Simulation summary

The (130) facet of orthorhombic V3SiC (space group No. 63) (sites: 1) was studied in RPA, on RPBE's structures, where its E_ads(H) from the RPA equals -0.81 eV. Within r2SCAN, against HSE06's band edges, a H interstitial in antifluorite K2Te is found to have a donor energy level below the bottom of the conduction band of 1.23 eV, an acceptor level above the VBM of 1.70 eV, a deepest defect level measured from the nearest band edge of 1.23 eV and a H⁺ interstitial formation energy at the valence band edge of 0.39 eV.